Computed values

## amorphous InGaZnO4 (cooled at 3 K/ps), O atom (bonded to 1 In, 1 Ga and 1 Zn; 3.00 Å from the defect) at an O vacancy (charge +2; the missing O was bonded to 2 In and 1 Ga; nearest metals In at 2.5 Å, In at 2.6 Å, Ga at 2.6 Å, Ga at 3.2 Å and Zn at 3.2 Å)
HSE06 on r2SCAN geometries results
remark: such values missed their lab check; a learned potential made the glass
C_Q(¹⁷O): 6.31 MHz